the gas-phase dissociation AlH(iBu)⁺ → Al(iBu) + H⁺ was studied in ωB97M-V//ωB97X-D3(BJ) (remark: not checked against measurements), where its ΔE of dissociation at 0 K equals 9.39 eV.
The reaction O-H* + Mo(PhEt)2 → O-Mo(PhEt)(PhEt·H)* (Mo(PhEt)2 = bis(ethylbenzene)molybdenum) on amorphous Ta2O5 surface bearing 4.7 OH groups per nm² (lateral cell area: 1.27 nm²) was studied in optB88-vdW//r²SCAN+rVV10 (remark: not checked against measurements; one patch of a glass that a learned potential made; the path runs on past a lower product; the slab has a lower form), where its adsorbed-product state energy with respect to the isolated reactants equals -1.13 eV.